Crystal  Symmetry  System  Theory  Remark  Result  observed
CsTaTe3  P63/mmc, hexagonal  (10-10)-oriented surface, 6.9 Å film  WC  -  N(E) within ~0.2 eV of EF 0.393 states/eV per atom  -
PdSe2  Pa-3  (001) surface, 9.5 Å film  LDA  doubtful  N(E) within ~0.2 eV of EF 0.446 states/eV per atom  -
PtCu2  P21/m, monoclinic  (001)-oriented surface, 12.8 Å film  r2SCAN  -  N(E) within ~0.2 eV of EF 0.404 states/eV per atom  -
face-centered cubic Ti  -  (110)-oriented surface, 22.9 Å film  optB88-vdW  -  N(E) within ~0.2 eV of EF 1.644 states/eV per atom  -
hexagonal close-packed Ag  -  (0001)-oriented surface, 18.8 Å film  SCC-DFTB (tight binding)  -  N(E) within ~0.2 eV of EF 0.338 states/eV per atom  -
Fe3Ni2  C2/m  -  AM05  -  N(E) within ~0.2 eV of EF 1.140 states/eV per atom; spin polarisation of the electronic states near the Fermi level -45.51 %; largest atomic spin magnetic moment 2.506 Bohr magnetons  Fe0.6Ni0.4 (alloy, Fm-3m): ordered moment = 2.44 μB (polycrystal, for Fe, 298 K, disordered, neutron scattering)
ZrSeTe  P3m1  -  PBE+D3(BJ)  -  N(E) within ~0.2 eV of EF 0.256 states/eV per atom; mean magnitude of the group velocity on the Fermi surface 4.225 10⁵ m/s  -
TiO2  -  thin (100)-oriented layer, about 9 Å thick, with Te for the outermost O  PBE  -  N(E) within ~0.2 eV of EF 0.420 states/eV per atom  -
MnAlGe  -  thin (001)-oriented layer, about 12 Å thick, with Mg for the outermost Al  PBEsol  -  N(E) within ~0.2 eV of EF 0.395 states/eV per atom; spin polarisation of the electronic states near the Fermi level 14.51 %; largest atomic spin magnetic moment 1.886 Bohr magnetons  -
Mn4Cu  R-3m  (10-11) surface, 6.4 Å film  PBE  doubtful  N(E) within ~0.2 eV of EF 1.277 states/eV per atom  -
AuIn2Sn2  C2/m, monoclinic  -  PBE  -  N(E) within ~0.2 eV of EF 0.438 states/eV per atom  -
LaSbTe  P4/nmm, tetragonal  (100)-oriented surface, 11.1 Å film  PBEsol  -  N(E) within ~0.2 eV of EF 0.476 states/eV per atom  -